According to RPBE//rev-vdW-DF2, the splitting of SiCl$_2$SiCl$_3$* into SiCl$_3$* and SiCl$_2$* on the silicon-terminated (021) face of ZrSi$_2$ (c the shortest axis, b the longest) has an activation barrier from the adsorbed reactant of 0.83 eV. According to r2SCAN+rVV10//rev-vdW-DF2, the reaction CH3N(CH)CH2* → CH3N(CH)CH* + H* on Al/Ir-terminated IrAl(110) (remark: the same calculation in rev-vdW-DF2 missed its lab check) has an activation barrier from the adsorbed reactant of 0.89 eV. At the optB88-vdW//rev-vdW-DF2 level, the reaction MoN* → Mo* + N* on Mo/N-terminated β-Mo2N(001) (remark: the same calculation in rev-vdW-DF2 missed its lab check; the saddle has no imaginary mode on a rigid slab; the barrier may be too low, as DFT didn't follow the whole path) shows an activation barrier from the adsorbed reactant of 1.06 eV. According to RPBE//rev-vdW-DF2, the dissociation of adsorbed CH$_3$CCCCH into adsorbed CH$_2$CCCCH and H on Mo(110) has an activation barrier from the adsorbed reactant of 0.73 eV and an energy of the transition state relative to the gas-phase reactant of -3.46 eV. According to RPBE//rev-vdW-DF2, H$_2$* → 2 H* on I-precovered Rh(111) (6.0 I/nm²) (surface cell area 1.01 nm²) has an activation barrier from the adsorbed reactant of 0.02 eV, a reverse activation barrier from the separately adsorbed products of 0.35 eV, an energy of the transition state relative to the gas-phase reactant of 0.08 eV and an energy of the transition state less that on the clean surface, both relative to the gas of 0.27 eV. According to RPBE//rev-vdW-DF2, the reaction Ta(HCl)(NH)Cl3* → Ta(NH)Cl3* + HCl* on N-terminated ε-TaN(10-11) (remark: a reactant or product has no intact minimum; the top lies below the separated reactants or products) has an activation barrier from the adsorbed reactant of -0.09 eV. At the r2SCAN+rVV10//rev-vdW-DF2 level, the reaction CH3CH(CH3)O* → CH3C(CH3)O* + H* on Ni(111) (remark: the same calculation in rev-vdW-DF2 missed its lab check) shows an activation barrier from the adsorbed reactant of 0.96 eV. At the optB88-vdW//rev-vdW-DF2 level, the reaction Al(CH3CH(CH2)CH3)Cl2* → Al(CH3CH(CH2)CH3)Cl* + Cl* on Al-terminated RuAl(100) (remark: the same calculation in rev-vdW-DF2 missed its lab check) shows an activation barrier from the adsorbed reactant of 0.48 eV and an energy of the transition state relative to the gas-phase reactant of -1.97 eV.